Computed values

* orthorhombic CaAu₁₀Bi intermetallic in Pmmm, No. 47: r2SCAN meta-GGA n(Au 5d) per atom summed over filled states 9.8, centre of gravity of the occupied Au 5d states with respect to the Fermi energy -4.33 eV, n(Bi 6s) per atom summed over filled states 2.0, centre of gravity of the occupied Bi 6s states with respect to the Fermi energy -10.96 eV, n(Bi 6p) per atom summed over filled states 3.3, centre of gravity of the occupied Bi 6p states with respect to the Fermi energy -2.58 eV
* VCr5Rh6 in Immm: r2SCAN meta-GGA n(V 3d) per atom summed over filled states 3.8, centre of gravity of the occupied V 3d states with respect to the Fermi energy -2.51 eV, n(Cr 3d) per atom summed over filled states 4.9, centre of gravity of the occupied Cr 3d states with respect to the Fermi energy -1.99 eV, n(Rh 4d) per atom summed over filled states 8.3, centre of gravity of the occupied Rh 4d states with respect to the Fermi energy -2.98 eV
* tetragonal yttrium iron copper carbide Y₂FeCuC in P4/mmm, No. 123: r2SCAN meta-GGA n(Y 4d) per atom summed over filled states 2.1, centre of gravity of the occupied Y 4d states with respect to the Fermi energy -2.14 eV, n(Fe 3d) per atom summed over filled states 6.7, centre of gravity of the occupied Fe 3d states with respect to the Fermi energy -2.31 eV, n(Cu 3d) per atom summed over filled states 9.7, centre of gravity of the occupied Cu 3d states with respect to the Fermi energy -2.87 eV
* C4H16As2N2O8 in P21/c: r2SCAN+rVV10 n(C 2p) per atom summed over filled states 2.9, centroid of the occupied C 2p PDOS (E_VBM = 0) -4.50 eV, n(H 1s) per atom summed over filled states 0.5, centroid of the occupied H 1s PDOS (E_VBM = 0) -5.24 eV, n(As 4s) per atom summed over filled states 0.6, centroid of the occupied As 4s PDOS (E_VBM = 0) -8.38 eV
* triclinic F11 Fe10 O9 in P1, No. 1: r2SCAN+U n(Fe 3d) per atom summed over filled states 5.7, centroid of the occupied Fe 3d PDOS (E_VBM = 0) -6.53 eV, n(O 2p) per atom summed over filled states 5.2, centroid of the occupied O 2p PDOS (E_VBM = 0) -3.68 eV, n(F 2p) per atom summed over filled states 5.7, centroid of the occupied F 2p PDOS (E_VBM = 0) -5.67 eV
* tetragonal N2 Pa1 Sb1 Th1 in I4mm, No. 107: r2SCAN meta-GGA n(Pa 5f) per atom summed over filled states 1.6, centroid of the occupied Pa 5f PDOS (E_VBM = 0) -2.43 eV, n(Sb 5s) per atom summed over filled states 1.5, centroid of the occupied Sb 5s PDOS (E_VBM = 0) -8.90 eV, n(Sb 5p) per atom summed over filled states 3.6, centroid of the occupied Sb 5p PDOS (E_VBM = 0) -1.88 eV
* CrSbO4 in I41md: r2SCAN+U n(Cr 3d) per atom summed over filled states 4.0, centroid of the occupied Cr 3d PDOS (E_VBM = 0) -2.39 eV, n(Sb 5s) per atom summed over filled states 0.7, centroid of the occupied Sb 5s PDOS (E_VBM = 0) -9.28 eV, n(Sb 5p) per atom summed over filled states 1.1, centroid of the occupied Sb 5p PDOS (E_VBM = 0) -6.04 eV
* rhombohedral Bi2 Sb1 Te1 in R3̄m, No. 166: r2SCAN+rVV10 n(Sb 5p) per atom summed over filled states 3.4, centre of gravity of the occupied Sb 5p states with respect to the Fermi energy -2.92 eV, n(Te 5s) per atom summed over filled states 1.9, centre of gravity of the occupied Te 5s states with respect to the Fermi energy -11.62 eV, n(Te 5p) per atom summed over filled states 4.2, centre of gravity of the occupied Te 5p states with respect to the Fermi energy -3.24 eV
* monoclinic Ca1 Co1 O7 P2 in P2₁/c, No. 14: r2SCAN+U n(Co 3d) per atom summed over filled states 7.2, centroid of the occupied Co 3d PDOS (E_VBM = 0) -2.30 eV, n(P 3p) per atom summed over filled states 1.1, centroid of the occupied P 3p PDOS (E_VBM = 0) -5.83 eV, n(O 2p) per atom summed over filled states 5.1, centroid of the occupied O 2p PDOS (E_VBM = 0) -3.45 eV
* cubic hafnium zinc carbide Hf₃Zn₃C in Fd3̄m, No. 227: r2SCAN meta-GGA n(Hf 5d) per atom summed over filled states 3.2, centre of gravity of the occupied Hf 5d states with respect to the Fermi energy -2.51 eV, n(Zn 3d) per atom summed over filled states 9.9, centre of gravity of the occupied Zn 3d states with respect to the Fermi energy -7.48 eV, n(C 2p) per atom summed over filled states 3.4, centre of gravity of the occupied C 2p states with respect to the Fermi energy -3.65 eV
* monoclinic C3 Mn1 N3 Rb1 in P2₁/c, No. 14: r2SCAN meta-GGA n(Rb 4p) per atom summed over filled states 6.0, centroid of the occupied Rb 4p PDOS (E_VBM = 0) -11.04 eV, n(Mn 3d) per atom summed over filled states 5.5, centroid of the occupied Mn 3d PDOS (E_VBM = 0) -2.34 eV, n(C 2p) per atom summed over filled states 2.5, centroid of the occupied C 2p PDOS (E_VBM = 0) -4.77 eV
* La2MgZn4Si3 in P-4m2: r2SCAN meta-GGA n(Si 3p) per atom summed over filled states 3.6, centre of gravity of the occupied Si 3p states with respect to the Fermi energy -3.39 eV
* monoclinic hafnium tantalum niobium carbide HfTaNb₂C₄ in P2/m, No. 10: r2SCAN meta-GGA n(Hf 5d) per atom summed over filled states 2.9, n(Ta 5d) per atom summed over filled states 3.6, n(Nb 4d) per atom summed over filled states 3.9, n(C 2p) per atom summed over filled states 3.3, centre of gravity of the occupied C 2p states with respect to the Fermi energy -4.35 eV
* monoclinic cesium strontium plutonium oxide Cs₃SrPu₂O₉ in Cm, No. 8: r2SCAN+U n(O 2p) per atom summed over filled states 4.7, centroid of the occupied O 2p PDOS (E_VBM = 0) -2.33 eV
* tetragonal niobium vanadium iron boride Nb₂VFe₅B₂ in P4/mbm, No. 127: r2SCAN meta-GGA n(B 2p) per atom summed over filled states 2.7, centre of gravity of the occupied B 2p states with respect to the Fermi energy -4.24 eV
* orthorhombic titanium palladium germanide TiPdGe in Pnma, No. 62: r2SCAN meta-GGA n(Ge 4p) per atom summed over filled states 3.2, centre of gravity of the occupied Ge 4p states with respect to the Fermi energy -3.50 eV
* monoclinic Ca1 Ni1 O6 Si2 in C2/c, No. 15: r2SCAN+U n(Ni 3d) per atom summed over filled states 8.2, centroid of the occupied Ni 3d PDOS (E_VBM = 0) -2.02 eV, n(Si 3p) per atom summed over filled states 0.9, centroid of the occupied Si 3p PDOS (E_VBM = 0) -4.95 eV, n(O 2p) per atom summed over filled states 5.2, centroid of the occupied O 2p PDOS (E_VBM = 0) -3.18 eV
* monoclinic B4 Ba1 Bi2 O10 in P2₁/c, No. 14: r2SCAN meta-GGA n(Ba 5p) per atom summed over filled states 5.9, centroid of the occupied Ba 5p PDOS (E_VBM = 0) -10.53 eV, n(Bi 6s) per atom summed over filled states 1.8, centroid of the occupied Bi 6s PDOS (E_VBM = 0) -8.05 eV, n(Bi 6p) per atom summed over filled states 1.4, centroid of the occupied Bi 6p PDOS (E_VBM = 0) -3.56 eV
* orthorhombic In1 Pt2 Ru1 Sn2 Y3 in Amm2, No. 38: r2SCAN meta-GGA n(Sn 5p) per atom summed over filled states 2.8, centre of gravity of the occupied Sn 5p states with respect to the Fermi energy -2.94 eV
* monoclinic AmI₂·2H₂O in C2/c, No. 15: r2SCAN meta-GGA n(H 1s) per atom summed over filled states 0.4, centroid of the occupied H 1s PDOS (E_VBM = 0) -10.76 eV, n(I 5p) per atom summed over filled states 5.4, centroid of the occupied I 5p PDOS (E_VBM = 0) -3.66 eV
* hexagonal BaNi₃Au₂ intermetallic in P6/mmm, No. 191: r2SCAN meta-GGA n(Ba 5p) per atom summed over filled states 6.0, centre of gravity of the occupied Ba 5p states with respect to the Fermi energy -13.22 eV, n(Ni 3d) per atom summed over filled states 8.9, centre of gravity of the occupied Ni 3d states with respect to the Fermi energy -1.37 eV, n(Au 5d) per atom summed over filled states 9.7, centre of gravity of the occupied Au 5d states with respect to the Fermi energy -4.92 eV
* orthorhombic ZrFeCo intermetallic in Imma, No. 74: r2SCAN meta-GGA n(Zr 4d) per atom summed over filled states 3.2, centre of gravity of the occupied Zr 4d states with respect to the Fermi energy -2.48 eV, n(Fe 3d) per atom summed over filled states 6.7, centre of gravity of the occupied Fe 3d states with respect to the Fermi energy -2.82 eV, n(Co 3d) per atom summed over filled states 7.8, centre of gravity of the occupied Co 3d states with respect to the Fermi energy -2.35 eV
* trigonal rubidium silver platinum chloride RbAgPtCl₆ in P312, No. 149: r2SCAN+rVV10 n(Cl 3p) per atom summed over filled states 5.4, centroid of the occupied Cl 3p PDOS (E_VBM = 0) -2.67 eV
* Au2GaBi in R-3m: r2SCAN meta-GGA n(Bi 6s) per atom summed over filled states 1.9, centre of gravity of the occupied Bi 6s states with respect to the Fermi energy -10.90 eV, n(Bi 6p) per atom summed over filled states 3.1, centre of gravity of the occupied Bi 6p states with respect to the Fermi energy -3.17 eV
* monoclinic SrMoO₃(HAsO₄)·H₂O in C2/c, No. 15: r2SCAN meta-GGA n(Mo 4d) per atom summed over filled states 3.4, centroid of the occupied Mo 4d PDOS (E_VBM = 0) -3.54 eV, n(H 1s) per atom summed over filled states 0.3, centroid of the occupied H 1s PDOS (E_VBM = 0) -6.71 eV, n(As 4s) per atom summed over filled states 0.6, centroid of the occupied As 4s PDOS (E_VBM = 0) -8.76 eV
* triclinic C₁₀H₁₄B₂Cl₄N₂O₄Pt in P1̄, No. 2: r2SCAN+rVV10 n(Cl 3p) per atom summed over filled states 5.5, centroid of the occupied Cl 3p PDOS (E_VBM = 0) -2.46 eV
* hexagonal La₁₀Sn₃Bi₃ intermetallic in P6̄2m, No. 189: r2SCAN meta-GGA n(La 5d) per atom summed over filled states 2.1, centre of gravity of the occupied La 5d states with respect to the Fermi energy -1.59 eV, n(La 4f) per atom summed over filled states 0.1, centre of gravity of the occupied La 4f states with respect to the Fermi energy -1.32 eV, n(Sn 5s) per atom summed over filled states 1.4, centre of gravity of the occupied Sn 5s states with respect to the Fermi energy -7.00 eV
* orthorhombic B1 Co1 Mg1 O4 in Pnma, No. 62: r2SCAN+U n(Co 3d) per atom summed over filled states 7.2, centroid of the occupied Co 3d PDOS (E_VBM = 0) -1.73 eV, n(B 2p) per atom summed over filled states 0.9, centroid of the occupied B 2p PDOS (E_VBM = 0) -5.29 eV, n(O 2p) per atom summed over filled states 5.1, centroid of the occupied O 2p PDOS (E_VBM = 0) -3.24 eV
* monoclinic potassium cerium scandium telluride K₂CeScTe₄ in P2/m, No. 10: r2SCAN+rVV10 n(K 3p) per atom summed over filled states 6.0, centroid of the occupied K 3p PDOS (E_VBM = 0) -14.50 eV, n(Ce 5d) per atom summed over filled states 1.8, n(Ce 4f) per atom summed over filled states 1.2, centroid of the occupied Ce 4f PDOS (E_VBM = 0) -0.18 eV, n(Sc 3d) per atom summed over filled states 1.6
* monoclinic In4 S4 Si1 in Cc, No. 9: r2SCAN+rVV10 n(In 5s) per atom summed over filled states 1.5, centroid of the occupied In 5s PDOS (E_VBM = 0) -3.87 eV, n(In 5p) per atom summed over filled states 1.3, n(Si 3p) per atom summed over filled states 2.2, n(S 3p) per atom summed over filled states 4.6, centroid of the occupied S 3p PDOS (E_VBM = 0) -3.67 eV
* La3Ni4Ge4 in Immm: r2SCAN meta-GGA n(La 5d) per atom summed over filled states 2.2, centre of gravity of the occupied La 5d states with respect to the Fermi energy -2.46 eV, n(La 4f) per atom summed over filled states 0.2, centre of gravity of the occupied La 4f states with respect to the Fermi energy -1.60 eV, n(Ni 3d) per atom summed over filled states 8.9, centre of gravity of the occupied Ni 3d states with respect to the Fermi energy -1.78 eV
* tetragonal yttrium iridium gallium germanide Y₂Ir₄Ga₃Ge in P4̄m2, No. 115: r2SCAN meta-GGA n(Ga 4p) per atom summed over filled states 2.2, centre of gravity of the occupied Ga 4p states with respect to the Fermi energy -3.60 eV, n(Ge 4s) per atom summed over filled states 1.3, centre of gravity of the occupied Ge 4s states with respect to the Fermi energy -9.51 eV, n(Ge 4p) per atom summed over filled states 2.7, centre of gravity of the occupied Ge 4p states with respect to the Fermi energy -4.22 eV